First-principles data

crystal & space group & functional & computed E$_{g}$^dir [eV] & computed electronic band gap E$_{g}$ with SOC included [eV] & crystal density [g cm⁻³] & ΔE vs. competing phases [meV per atom] & measured \\
\hline
weberite-type La3TaO7 & Cmcm & B3LYP & 5.55 & 5.37 & 6.92 & -40 & band gap 4.6 eV (orthorhombic weberite) \\